Simulation summary

With r2SCAN ΔSCF on r2SCAN+rVV10 geometries, we obtain for a Sn atom (bonded to 4 F, and to 2 O of the surface) of intact adsorbed SnF4 on α-cristobalite SiO2(101) with 4.9 Q³ silanols/nm² (coverage 0.61 × 10¹⁴ cm⁻²) (remark: not checked against measurements) a ΔE_B(Sn 3d5/2) relative to Sn bound to 4 F in SnF4(g) of -2.18 eV, an initial-state component of the Sn 3d5/2 binding energy shift with respect to Sn coordinated by 4 F atoms in gaseous SnF4 of -1.03 eV and a Sn 3d5/2 final-state shift (screening part only) vs. Sn bonded to 4 F in SnF4(g) of -1.15 eV.

With r2SCAN ΔSCF on r2SCAN+rVV10 geometries, we obtain for a Sn atom (bonded to 4 F, and to 2 O of the surface) of intact adsorbed SnF4 on hydroxylated (0001) surface of α-Al2O3 with a bridging OH density of 15.3 nm⁻² (coverage 0.73 × 10¹⁴ cm⁻²) (remark: not checked against measurements; at best metastable, as a reacted form is lower; a bond of the surface opens) a ΔE_B(Sn 3d5/2) relative to Sn bound to 4 F in SnF4(g) of -4.91 eV, an initial-state component of the Sn 3d5/2 binding energy shift with respect to Sn coordinated by 4 F atoms in gaseous SnF4 of -3.41 eV and a Sn 3d5/2 final-state shift (screening part only) vs. Sn bonded to 4 F in SnF4(g) of -1.50 eV.